First-principles data

DD-PBE0 predicts that Hf$_4$N$_4$At$_3$Br (Fmm2, #42) has a calculated direct band gap of 2.272 eV.
WC predicts that GeSi$_3$ (P$\bar{4}$m2, #115) (-1.5% biaxial strain in the (001) plane) has a strain energy of 4.854 meV/atom and an average in-plane stress (σ$_{xx}$ + σ$_{yy}$)/2 (tensile > 0) of -2.524 GPa.